Calculations on Al-site Li next to Al-site Ga in wurtzite aluminum nitride (charge +1, spin 3/2, about Cs symmetry, nucleus: Al with 4 N at 1.87 to 1.90 Å, 1.9 Å from the atom with the most spin, mean of 2 alike) with hybrid DFT (HSE06) (remark: the isotropic part lacks core polarization) yield an aluminum-27 A-tensor principal value closest to zero of -8.27 MHz, an intermediate-magnitude principal component of A(²⁷Al) of -9.40 MHz and a largest-magnitude principal component of A(²⁷Al) of -9.53 MHz. With hybrid DFT (HSE06), we obtain for Al-site Tc in corundum (alumina) (charge +2, spin 1, about C1 symmetry, nucleus: Al with 6 O at 1.84 to 1.96 Å, 3.32 Å from the atom with the most spin) (remark: the isotropic part lacks core polarization) an aluminum-27 A-tensor principal value closest to zero of 5.63 MHz, an intermediate-magnitude principal component of A(²⁷Al) of 5.82 MHz and a largest-magnitude principal component of A(²⁷Al) of 8.93 MHz.